RPBE gives ruthenium aluminide in #221 (pulled along [111] under a steady isostatic pressure of 8 GPa, otherwise free to deform, stress and strain zeroed after pressurization) (remark: not checked against measurements; in r2SCAN an instability sets in before the peak) an ideal tensile strength (first peak of the true stress) of 24.8 GPa and an engineering tensile strain at the peak stress of 17.5 %.
RPBE gives a periodically ordered alloy containing 1 Be_Al per 8 Al lattice sites in aluminum nitride in #186 (wurtzite-type, uncharged Al$_{7}$BeN$_{8}$ cell in space group P3m1, [0001] tensile loading with all other stresses relaxed to zero) (remark: not checked against measurements; earlier instabilities weren't tested; the crystal gives way abruptly) an ideal tensile strength (first peak of the true stress) of 27.5 GPa and an engineering tensile strain at the peak stress of 10.9 %.
r²SCAN gives Si in Fd-3m (under a constant hydrostatic pressure of 4 GPa, in tension along [111], other stresses relaxed, stress and strain counted from the hydrostatic state) (remark: not checked against measurements) an ideal tensile strength (first peak of the true stress) of 25.8 GPa and an engineering tensile strain at the peak stress of 20 %.
RPBE gives Ni substituting for W at the Σ7 (321)[-111] symmetric tilt grain boundary in bcc W (Ni boundary coverage Γ = 1/(0.38 nm²), extension normal to the boundary at 0 K with the in-plane lattice clamped, bicrystal with 60 sites, least width 5.5 Å and 13 Å between adjacent boundaries) (remark: not checked against measurements; usually a few % past an instability) an ideal tensile strength (the highest normal stress) of 29.2 GPa.
r²SCAN predicts that a perfect crystal of fcc Cu (pulled normal to (111) at 0 K with the lateral lattice held and no shear, in its smallest cell, which allows no slip) (remark: not checked against measurements) has an ideal tensile strength (the highest normal stress) of 24.8 GPa.
PBEsol gives a periodically ordered alloy containing 1 Si_As per 8 As lattice sites in gallium arsenide in #216 (neutral Ga$_{8}$As$_{7}$Si supercell, space group F-43m, uniaxial tension along [111], all other stress components relaxed) (remark: not checked against measurements; earlier instabilities weren't tested) an ideal tensile strength (first peak of the true stress) of 13.3 GPa, an engineering tensile strain at the peak stress of 17.5 % and a change in the ideal tensile strength from the pure host's of 3.6 %.
r²SCAN predicts that silicon carbide in #216 (stretched along [110], otherwise unconstrained) (remark: this method missed its lab check) has an ideal tensile strength (first peak of the true stress) of 57.0 GPa and a ratio of the ideal strength to the Young's modulus of 0.116.